First-principles data

Q: What does hybrid DFT (HSE06) give for BaScCuSe₃ (barium scandium copper selenide) (No. 63) (ε_[100] = -1.5%, uniaxial)?
A: The calculated minimum direct energy gap is 1.691 eV.

Q: What does DFT (r2SCAN) give for Cl4 H1 Li5 (No. 139)?
A: The calculated minimum direct energy gap is 5.310 eV.

Q: What does r2SCAN+D3(BJ) give for C₂₆H₁₂Se₈ (No. 2)?
A: The calculated minimum direct energy gap is 1.872 eV.

Q: What does hybrid DFT (HSE06) give for Na2MgCdF6 (R3)?
A: The calculated minimum direct energy gap is 6.474 eV.